DFT results

1. hcp Ru (33-61)[1-100] symmetric tilt grain boundary: r2SCAN meta-GGA (remark: not checked against measurements; may depend on the cell's size) work of separation 5.55 J/m²
2. CsCl-type NiAl with a Σ3 (11-1)/(-1-15)[1-10] asymmetric tilt grain boundary: RPBE (remark: not checked against measurements) work of separation 3.23 J/m²
3. the C54 TiSi2(001) / 6.8 N atoms per nm² / C54 TiSi2(001) junction, listed from the bottom up, close-packed rows parallel, with a the shortest axis and c the longest: r2SCAN meta-GGA (remark: this method missed its lab check; an idealized interface) work of separation (at the weakest cut) 2.22 J/m²
4. hcp Zr (10-15)[1-210] symmetric tilt grain boundary: RPBE (remark: not checked against measurements; the work of separation may be too high; may not be converged; may depend on the cell's size) work of separation 2.53 J/m²
5. Σ17 (334)/[1-10] symmetric tilt GB in a bcc W bicrystal: DFT (PBEsol) (remark: not checked against measurements) work of separation 5.34 J/m²
6. C11b MoSi₂(110)/H/C11b MoSi₂(110) junction with 7.1 H atoms/nm², stack order bottom → top, close-packed rows ∥: r2SCAN meta-GGA (remark: this method missed its lab check; an idealized interface; a lower structure may exist) work of separation (at the weakest cut) 3.32 J/m²
7. fcc Cu(111)/Cl/fcc Cu(111) junction with 12 Cl atoms per nm², bottom-to-top order, close-packed directions parallel, both leads aligned: RPBE (remark: the same calculation in r2SCAN missed its lab check; an idealized interface; a small or negative work is unsure) work of separation (at the weakest cut) -0.02 J/m²
8. Σ13 (510)[001] symmetric tilt grain boundary in diamond-cubic C: r2SCAN meta-GGA (remark: not checked against measurements; a lower structure may exist; the cut leaves faces that lie above the crystal's plain ones) work of separation 8.09 J/m²
9. Σ7 (111) twist grain boundary in fcc Al: RPBE (remark: not checked against measurements) work of separation 1.26 J/m²
10. Σ27 (115)[1-10] symmetric tilt grain boundary in L12 Al3Sc: DFT (PBEsol) (remark: not checked against measurements) work of separation 2.37 J/m²
11. CoSi₂/C/CoSi₂ stack (fluorite (111) leads, both Si-terminated, 8.2 C atoms/nm²), bottom-to-top order, close-packed directions parallel, both leads aligned: RPBE (remark: the same calculation in r2SCAN missed its lab check; an idealized interface) work of separation (at the weakest cut) 2.11 J/m²
12. symmetric Σ21 (541) [-111] tilt boundary in FCC Au: DFT (PBEsol) (remark: not checked against measurements; may depend on the cell's size) work of separation 1.97 J/m²
13. Σ65 (740)[001] symmetric tilt grain boundary in diamond-cubic Si: DFT (PBEsol) (remark: not checked against measurements) work of separation 2.52 J/m²
14. Σ11 (441)/(-2-25)[1-10] asymmetric tilt grain boundary in CsCl-type RhAl: RPBE (remark: not checked against measurements) work of separation 2.40 J/m²
15. Σ49 (853)[-111] symmetric tilt grain boundary in bcc Ta: RPBE (remark: not checked against measurements) work of separation 3.93 J/m²
16. Σ13 (431)[-111] symmetric tilt grain boundary in fluorite NiSi2: r2SCAN meta-GGA (remark: not checked against measurements) work of separation 1.72 J/m²